compound, case, functional, remark, result
3C-SiC, "Mg_{Si}, 3C polytype, charge 0, spin 1, about C3v symmetry, nucleus: Si with 4 C at 1.89 Å, 3.43 Å from the atom with the most spin, mean of 3 alike", DD-PBE0 on HSE06 geometries, -, Voronoi atomic spin population ρ -0.001 electrons
one rhodium atom incorporated on the aluminum sublattice in the outermost plane of the aluminum-terminated (100) face of RuAl, -, r2SCAN+rVV10 on rescaled rev-vdW-DF2 geometries, the same calculation in rev-vdW-DF2 missed its lab check on pure metals, E_f(Rh_Al) with respect to solid Rh and Al 2.18 eV; segregation energy relative to the equivalent site 5.8 Å below the surface (negative if this site is favored) -0.20 eV